First-principles data

We ran r2SCAN meta-GGA on neutral V_Pd in rhombohedral Ba8Pd3P in R-3m, no. 166 (24-atom host supercell) and found that its density of states within about 0.4 eV of the Fermi energy is 0.836 states/eV per atom.
We ran r2SCAN meta-GGA on C14 Laves phase YbCd2 (remark: doubtful) and found that its density of states within about 0.4 eV of the Fermi energy is 3.640 states/eV per atom.
We ran DFT-LDA on monoclinic Sc3Hf2NbN6 in C2/m, no. 12 and found that its density of states within about 0.4 eV of the Fermi energy is 0.296 states/eV per atom.
We ran DFT (PBEsol) on a neutral Nb-on-Al antisite (next to 2 Al, 4 Cu, 3 Nb and 3 Ta) in TaNbCu2Al2 in Amm2 (36-atom cell) (remark: doubtful: the average over energy may be far from the value at the Fermi level itself, and can even change the other way) and found that its density of states within about 0.4 eV of the Fermi energy is 0.669 states/eV per atom.
We ran HISS on Pt substituting for Au (next to 11 Au and 1 Ti) in TiAu8 in I4/mmm (1 in 24) and found that its density of states within about 0.4 eV of the Fermi energy is 0.435 states/eV per atom.
When Sn substituting for Ga in Zr4GaC2P in P-6m2 (1 in 4) is calculated with BEEF-vdW, the density of states within about 0.4 eV of the Fermi energy is 0.390 states/eV per atom.
When cubic Sr2TiAlO6 in Fm-3m, no. 225 is calculated with v2-sregTM, the density of states within about 0.4 eV of the Fermi energy is 0.460 states/eV per atom.
We ran r2SCAN meta-GGA on Pd_Ga in chromium gallium carbide MAX phase in P6_3/mmc, no. 194 (1/8 substitution) and found that its density of states within about 0.4 eV of the Fermi energy is 0.826 states/eV per atom.
We ran HSE06 hybrid DFT on Sn substituting for Si (next to 4 Hf and 4 Si) in HfSi2 in C2/c (1 in 20) and found that its density of states within about 0.4 eV of the Fermi energy is 0.218 states/eV per atom.
When Se substituting for Te (site 2 of 5) in Pt4S3Te5 in P3m1 (1 in 20) is calculated with HSE06+D3(BJ), the density of states within about 0.4 eV of the Fermi energy is 0.242 states/eV per atom.
When Mo6CoPt in P4/mmm is calculated with BEEF-vdW, the density of states within about 0.4 eV of the Fermi energy is 1.047 states/eV per atom.
We ran DFT (PBEsol) on rhombohedral La8As4PSe3 in R-3m, no. 166 and found that its density of states within about 0.4 eV of the Fermi energy is 0.346 states/eV per atom.
We ran r2SCAN meta-GGA on triclinic MoCo3Si2Ge2 in P1, no. 1 and found that its density of states within about 0.4 eV of the Fermi energy is 0.737 states/eV per atom and its MoCo3Si4–MoCo3Ge4 mixing energy (R3 endmembers as reference) is 27.07 meV atom⁻¹.
We ran revTPSS on Au_Al in hcp aluminum (1/36 substitution) (remark: doubtful) and found that its density of states within about 0.4 eV of the Fermi energy is 0.378 states/eV per atom.
We ran r2SCAN meta-GGA on Zr_V in rhombohedral VMo4 in R-3m, no. 166 (1/7 substitution) and found that its density of states within about 0.4 eV of the Fermi energy is 0.525 states/eV per atom.
When Ag_Cu (site 2 of 3) in monoclinic SrCa2Cu9 in C2/m, no. 12 (1/27 substitution) is calculated with WC, the density of states within about 0.4 eV of the Fermi energy is 0.427 states/eV per atom.
When a neutral Mg-on-Zr antisite in MgZrCo2 in Fm-3m (32-atom cell) is calculated with r2SCAN meta-GGA, the density of states within about 0.4 eV of the Fermi energy is 0.454 states/eV per atom.
We ran r2SCAN+SOC on Na_Ca in tetragonal Ca2Pd3AuAl4 in P-4m2, no. 115 (1/8 substitution) and found that its density of states within about 0.4 eV of the Fermi energy is 0.441 states/eV per atom.
When rock-salt lanthanum antimonide in Fm-3m, no. 225 is calculated with DFT (PBEsol), the density of states within about 0.4 eV of the Fermi energy is 0.197 states/eV per atom.
When monoclinic Ba2Pt2Al3 in C2/m, no. 12 is calculated with HSE06 hybrid DFT, the density of states within about 0.4 eV of the Fermi energy is 0.447 states/eV per atom, the Hill-averaged shear modulus GH is 31.05 GPa, the E_VRH is 80.55 GPa, the frequency of the highest optical mode at Γ in the computed cell is 328.4 cm-1, the νH is 0.297 and the longitudinal acoustic velocity (polycrystalline average) is 3.822 km s⁻¹.
When Y2Sc2GeBiTe2 in P2/m is calculated with r2SCAN meta-GGA, the density of states within about 0.4 eV of the Fermi energy is 0.351 states/eV per atom, the Hill-averaged shear modulus GH is 39.93 GPa, the E_VRH is 99.00 GPa, the Sc4GeBiTe2–Y4GeBiTe2 mixing energy (P2/m endmembers as reference) is 40.19 meV atom⁻¹, the νH is 0.240 and the longitudinal acoustic velocity (polycrystalline average) is 4.368 km s⁻¹.
When neutral V_Fe (7-fold site) in rhombohedral ScMo2Fe9 in R-3m, no. 166 (36-atom host supercell) is calculated with vdW-DF2, the density of states within about 0.4 eV of the Fermi energy is 1.321 states/eV per atom, the electron spin polarization in an energy window around EF is -0.07 %, the total spin moment per cell is 23.25 Bohr magnetons and the largest on-site spin moment is 1.633 Bohr magnetons.
We ran HSE12 on O_N (site 3 of 6) in tetragonal Ta3Nb4CN6 in I4mm, no. 107 (with 16.7% oxygen) and found that its density of states within about 0.4 eV of the Fermi energy is 0.294 states/eV per atom.
When rhombohedral ScFe2SnO6 in R3, no. 146 is calculated with r2SCAN meta-GGA (remark: doubtful), the density of states within about 0.4 eV of the Fermi energy is 0.433 states/eV per atom.